Computed values

With PBEsol ΔSCF on r2SCAN+rVV10 geometries, we obtain for a surface O atom (bonded to H and Si, and to W of the adsorbate; donating an H bond to O; 0.1 Å below the adsorbate-free surface's top heavy atom) beside the adsorbed product of the step O-WCl4* + H2O → O-WCl3(OH)* + HCl (earlier: WCl5 binds at O-H and loses Cl as HCl) on (101)-oriented α-cristobalite SiO2 with a single-silanol surface concentration of 4.9 × 10¹⁴ cm⁻² (θ = 0.61 nm⁻²) (remark: its lab check passed, but had no case like this; the product may have lower forms) an O 1s BE (vs. E_vac of the adsorbate-free surface, one-point calibration to experiment) of 539.14 eV and a binding energy offset of the oxygen 1s photoemission peak from the substrate's own peak of 1.20 eV.
With r2SCAN ΔSCF on r2SCAN+rVV10 geometries, we obtain for a surface O atom (bonded to Hf, and to Hf of the adsorbate; level with the adsorbate-free surface's top heavy atom) beside the adsorbed product of the step O-H* + Hf(NMe2)4 → O-Hf(NMe2)3* + HNMe2 on a-HfO2 (6.7 OH/nm²) (θ = 0.84 nm⁻²) (remark: its lab check passed, but had no case like this; one small patch, and a learned potential made the glass; the product may have lower forms) an O 1s BE (vs. E_vac of the adsorbate-free surface, one-point calibration to experiment) of 534.47 eV, a binding energy offset of the oxygen 1s photoemission peak from the substrate's own peak of 0.12 eV, an O 1s core-level shift excluding final-state screening, relative to the same line of the substrate of -0.08 eV and a final-state component of the O 1s CLS (referenced to the substrate line) of 0.20 eV.